Simulation summary

gaseous MnCp(CO)(NCMe), name: (acetonitrile)(carbonyl)(cyclopentadienyl)manganese by r2SCAN-D4//ωB97X-D3(BJ) (remark: not checked against measurements; a ground state's spin is unsure; the ion may have a lower form) → adiabatic electron affinity (the anion is rearranged) 1.04 eV